DFT results

TaP2 (Immm) was studied in LDA (VWN), where its N(E) within ~0.2 eV of E_F equals 0.134 states/eV per atom.